{"formula": "SrSeO3", "sg": "P2_1/m, monoclinic", "xc": "r2SCAN+U, at the ground state's structure", "estimated depth of the Ce³⁺ 5d level below the conduction band edge [eV]": 0.42}